DFT results

hybrid DFT (HSE06) run on HZO (Cmmm), gadolinium replacing hafnium finished: displacement of Gd from the lattice site in charge state +1 = 0.05 Å